DFT results

Li8Ge (I4/mmm) / PET-OMat-S (machine-learned potential) / volume per atom 17.4 Å³ per atom